- gas-phase silylation Pt(CH3)3Cp + SiH4 → Pt(SiH3)(CH3)2Cp + CH4: ωB97X-D3(BJ) entropy change of the reaction at 298 K and 1 bar -9.4 J/(mol K), ΔZPVE from reactants to products 5.6 kJ/mol
- bixbyite In₂O₃, Sn–vacancy defect pair (SnIn–VO), on the In site with 6 O neighbours at a mean 2.19 Å, net spin 1 μB at charge +2 and 0 μB at charge +1: HISS (remark: one charge is never the lowest (negative U); the pair isn't bound at some charges; this method missed its lab check) transition level ε(+2/+1) measured from the VBM 2.64 eV, transition level ε(+2/+1) measured down from the CBM 0.91 eV
- V_O complex with 2 N replacing 2 neighboring O, near the a-La₂O₃/a-SiO₂ interface, 0.5 Å into the amorphous La2O3 from interface 1: HSE06 (remark: one site in one model) total spin magnetisation in charge state +3 1 μB, Hirshfeld spin population of the most spin-polarized atom, N, charge state +3 0.58 μB
- AlN, Pt on the Al site (PtAl), net spin 1 μB at charge +2 and 2 μB at charge +1: HISS (remark: such values missed their lab check) spectral width of the emission at T = 0 K (e⁻ capture, initial q = +2) 0.53 eV